DFT results

compound & space group & system & theory & volume [Å³ per atom] \\
\hline
InGaS₃ & Cmc2₁ & under uniaxial strain of -3% in the [100] direction & rVV10 & 22.9 \\
ZrCo2P2 & P-3m1 & at 1.5 GPa & r2SCAN meta-GGA & 13.8 \\